pristine p(2×2)-reconstructed Si(100) with buckled dimers, surface Si atom (bonded to H and 3 Si; 0.2 Å below the adsorbate-free surface's top heavy atom) beside reacted SiH4 (split into SiH3 (on Si) and H (on Si)), coverage = 0.85/nm2; r2SCAN ΔSCF on r2SCAN+rVV10 geometries (remark: its lab check passed, but had no case like this; other products may be lower); Si 2p3/2 XPS binding energy referred to the vacuum level of the surface before adsorption and calibrated to a single measured peak 104.17 eV; XPS chemical shift of Si 2p3/2 from the substrate component -0.07 eV; ΔBE_initial(Si 2p3/2) vs. substrate peak -0.23 eV; final-state (screening) contribution to the Si 2p3/2 binding energy shift from the substrate line 0.16 eV